Formula	Space group	Method	Result
Ag4Au5Mg	P4/mmm, tetragonal	DFT-r2SCAN	σ_abs/V for a small spherical nanoparticle in water at λ = 400–700 nm 30 μm²/μm³; σ_abs/V for a small spherical nanoparticle in water at λ = 700–1350 nm 1.8 μm²/μm³
phenakite-type Li2O4Se	-	DFT-HSE06	theoretical smallest direct gap 6.33 eV; theoretical band-gap energy (incl. SOC) 6.27 eV
MgRhIn	P42/mmc	DFT-r2SCAN	Im ε_inter at ħω = 3 eV 6.6; Im ε_inter at ħω = 5 eV 5.4
CdF6Sn2	P-1, triclinic	r2SCAN+rVV10	nearest-neighbour Sn–F distance 2.06 Å; nearest-neighbour Cd–F distance 2.26 Å
Mg6AuZn5	P2/m	DFT-r2SCAN	σ_abs/V for a small spherical nanoparticle in water at λ = 400–700 nm 8.9 μm²/μm³; σ_abs/V for a small spherical nanoparticle in water at λ = 700–1350 nm 1.1 μm²/μm³
Ir4Sc3Si4	Immm, orthorhombic	DFT-r2SCAN	nearest-neighbour Ir–Si distance 2.35 Å; nearest-neighbour Sc–Si distance 2.76 Å
InIr2Sc3	P4/mmm, tetragonal	DFT-r2SCAN	Sc-3d N(E_F) per eV per Sc atom 0.36; Ir-5d N(E_F) per eV per Ir atom 0.11; In-5s N(E_F) per eV per In atom 0.035; In-5p N(E_F) per eV per In atom 0.32
O14P2Pb2Te2Zn3	P21/c, monoclinic	DFT-r2SCAN	volume per atom 13.8 A^3/atom
Y2Ru3Ga	P63/mmc	DFT-r2SCAN	Ru–Ru nearest-neighbor distance 2.63 Å; nearest-neighbour Ru–Ga distance 2.67 Å; nearest-neighbour Y–Ru distance 3.11 Å
NiPd2Cu	Fm-3m	DFT-r2SCAN	ħω_p (intraband, unscreened) 5.41 eV; localised surface plasmon Q factor (−ε_1/ε_2) for 633 nm light 0.69; solar absorptance α_s (opaque) 30 %; VLT (10 nm film) 23 %; absorptive part ε_2 of the interband dielectric function averaged from 800 to 2500 nm 43
AgCd2GaS4	I-42m, tetragonal	DFT-r2SCAN	average QTAIM charge of Ag 0.43 e; average QTAIM charge of Cd 0.95 e; average QTAIM charge of Ga 1.33 e; average QTAIM charge of S -0.91 e
C10H8O2	P-1, triclinic	r2SCAN+rVV10	ΔE_hull 319 meV atom⁻¹; energy of cohesion 5.14 eV/atom; theoretical density 1.56 g/cm³
BaSrAgAu	Amm2	DFT-r2SCAN	σ_abs/V for a small spherical nanoparticle in water at λ = 400–700 nm 38 μm²/μm³; σ_abs/V for a small spherical nanoparticle in water at λ = 700–1350 nm 8.7 μm²/μm³
AsP3	Cm, monoclinic	r2SCAN+rVV10	number of 4s electrons per arsenic atom in filled states 1.8; occupied As 4s band center relative to the valence band maximum -11.10 eV; number of 4p electrons per arsenic atom in filled states 3.1; occupied As 4p band center relative to the valence band maximum -4.54 eV; number of 3p electrons per phosphorus atom in filled states 3.3; occupied P 3p band center relative to the valence band maximum -4.59 eV
In3PdPt2Zr3	P-62m, hexagonal	DFT-r2SCAN	(ρλ)_max (worst transport axis) 272 ×10⁻¹⁶ Ω m²
AgLaSe2	P212121, orthorhombic	r2SCAN+rVV10	elastic constant C11 73.2 GPa; elastic constant C12 35.9 GPa; elastic constant C13 46.2 GPa; elastic constant C22 59.6 GPa; elastic constant C23 40.1 GPa; elastic constant C33 87.7 GPa
Bi2MgVO6	P21/c	r2SCAN+U	V_zz(Bi) -15.5 ×10²¹ V/m²; asymmetry parameter of the electric field gradient at Bi 0.36; magnitude of the Bi quadrupole coupling constant 159 MHz; position of the highest-frequency peak in the bismuth NQR spectrum 26.2 MHz; V_zz(Mg) 1.39 ×10²¹ V/m²; asymmetry parameter of the electric field gradient at Mg 0.42
Pd2SrZn9	I41/amd, tetragonal	DFT-r2SCAN	number of 4d electrons per palladium atom in filled states 9.6; E_F-referenced center of mass of the occupied Pd 4d partial DOS -3.41 eV; number of 3d electrons per zinc atom in filled states 10; E_F-referenced center of mass of the occupied Zn 3d partial DOS -7.50 eV
Cl9Nb3Rb2	C2/m, monoclinic	r2SCAN+rVV10	CBM effective mass 20.00 m0
Ce2RbS8Sb	Cm, monoclinic	r2SCAN+rVV10 shifted to the HSE06 gap	refractive index along c* at a wavelength of 589 nm 2.90; n (E ∥ a, λ = 589 nm) 3.53; n_b(589 nm) 3.76
Mg3RhAu2In3	P-62m	DFT-r2SCAN	formation energy per atom -0.47 eV/atom
Al2F9Sc	P-3m1, trigonal	DFT-r2SCAN	r²SCAN energy gap without spin-orbit interaction 7.45 eV
GeSi2Sn	I-42d, tetragonal	DFT-r2SCAN	V_zz(Sn) 1.01 ×10²¹ V/m²; asymmetry parameter of the electric field gradient at Sn 0.00; V_zz(Ge) -0.086 ×10²¹ V/m²; asymmetry parameter of the electric field gradient at Ge 0.00; magnitude of the Ge quadrupole coupling constant 0.406 MHz; position of the highest-frequency peak in the germanium NQR spectrum 0.068 MHz
Sr3Pd2	R-3	DFT-r2SCAN	shear modulus of elasticity 15.8 GPa; E-modulus 40.5 GPa; Poisson ratio (ν) 0.28; theoretical density 5.08 g/cm³; bulk modulus B 30.1 GPa; Ranganathan–Ostoja-Starzewski anisotropy index 0.12
F5ORb2V	I4mm, tetragonal	r2SCAN shifted to the HSE06 gap	ordinary-ray index of refraction at a wavelength of 589 nm 1.55; refractive index for 589 nm light polarised parallel to the c-axis 1.70
Cr2InNa3S6	C2/m, monoclinic	DFT-HSE06	theoretical E_g 2.69 eV
AlRh5Sc6	Immm, orthorhombic	DFT-r2SCAN	ε_1 at 633 nm -3.6; dielectric loss factor ε″ at 633 nm wavelength 8.7
Ag4Au3Pt2	P-1, triclinic	DFT-r2SCAN	average QTAIM charge of Pt -0.28 e; average QTAIM charge of Ag 0.24 e; average QTAIM charge of Au -0.14 e
LiBiSnCl6	P-31c	r2SCAN+rVV10	volume per atom 26.6 A^3/atom
Au14MgSn	Amm2, orthorhombic	DFT-r2SCAN	volume per atom 17.8 A^3/atom
F8In2K	C2/m, monoclinic	DFT-HSE06	highest F on-site moment magnitude within atom-centered spheres 0.48 μB
IrLa4PS2	P2/m, monoclinic	r2SCAN+rVV10	ε_1 at 633 nm 9.1; dielectric loss factor ε″ at 633 nm wavelength 3.5